LiB [P63/mmc] was studied in r2SCAN, where its electron-phonon resistivity at 300 K along the direction of highest conductivity equals 4.52 micro-ohm cm, its maximum-to-minimum directional resistivity ratio equals 10.07, its Ziman resistivity ρ_e-ph at T = 77 K (r²SCAN) equals 1.10 micro-ohm cm, its r2SCAN phonon-limited TCR at 300 K equals 0.43 % per K, its r2SCAN Drude scattering time τ at 300 K equals 17.8 fs and its ħω_p (r²SCAN) equals 4.93 eV.

tetragonal RbCrF₃ perovskite was studied in r2SCAN+rVV10, where its V/N equals 14.9 A^3/atom.

TiNb₂Cd [Cmm2] was studied in r2SCAN+rVV10, where its calculated density equals 7.93 g/cm3, its cohesive energy equals 4.94 eV per atom and its total density of states (TDOS) at E_F equals 0.737 per eV per atom.

Within optB86b-vdW, stannous oxide [Pmc2₁] is found to have an E_form of -1.34 eV per atom. In experiments on SnO (tetragonal, P4/nmm), the formation enthalpy is -1.48 eV/atom.